Calculated properties

H atom transfer from adsorbed CH3NCCH2 to the Si-terminated CoSi2(111) surface, leaving CH2CNCH2* by optB88-vdW//rev-vdW-DF2 (remark: the same calculation in rev-vdW-DF2 missed its lab check) → transition-state energy relative to the adsorbed reactant 1.48 eV, TS energy vs. gas-phase reactant -0.81 eV